BEEF-vdW run on TiCu₂Zn (P4/mmm) (remark: doubtful: it relaxed to a cell whose proportions differ from the given one's by over 8%) finished: mean atomic volume = 14.0 Å³/atom
MACE-MPA-0 (machine-learned potential) run on OsBi6O12 (R-3), at 12 GPa finished: mean atomic volume = 14.0 Å³/atom
PBEsol run on NpRh₂Ge₂ (I4/mmm), biaxial ε∥ = +0.5%, (110) plane finished: mean atomic volume = 17.2 Å³/atom
r2SCAN run on Cd4PbTe5 (R-3m) finished: mean atomic volume = 29.3 Å³/atom
r2SCAN run on Zr₃N₂ (R3̄c) finished: mean atomic volume = 14.5 Å³/atom
r2SCAN+rVV10 run on FeSn₈ (P6̄2m) finished: mean atomic volume = 24.6 Å³/atom
rev-vdW-DF2 run on TaTiPtSe₆ (Cm), 2 GPa (remark: doubtful: this method may have relaxed the cell to another structure than the given one) finished: mean atomic volume = 20.9 Å³/atom
PBEsol run on Ca₂HfO₄ (I4/mmm) finished: mean atomic volume = 14.0 Å³/atom